Computed values

| formula | space group | theory | remark | result |
|---|---|---|---|---|
| Al4Fe3Pt | P4/mmm | v2-sregTM | - | D(E) averaged from about 0.4 eV below to about 0.4 eV above E_F 0.745 states/eV per atom; spin polarization near E_F -39.30 %; largest atomic spin magnetic moment 0.548 μB |
| N3OZr6 | R3 | BLYP | doubtful: it includes the strain energy of another functional's geometry | formation enthalpy -1.7 eV/atom |